Calculated properties

cubic ZnTe [F-43m] was studied in r2SCAN+D3, where its unit cell dimension a equals 6.078 Å. Experimentally, it has a = 6.101 Å.